First-principles data

B2GP-PLYP-D3(BJ)//ωB97X-D3(BJ) predicts that the Br⁻ + RuCl2Br⁺ ion-pair channel of gas-phase RuCl2Br2 under electron impact (remark: not checked against measurements; a ground state's spin is unsure) has a reaction threshold energy from thermochemistry at 0 K of 8.16 eV.
B2GP-PLYP-D3(BJ)//ωB97X-D3(BJ) gives the F⁻ + MoO2F⁺ ion-pair channel of gas-phase MoO2F2 under electron impact (remark: not checked against measurements) a reaction threshold energy from thermochemistry at 0 K of 11.64 eV.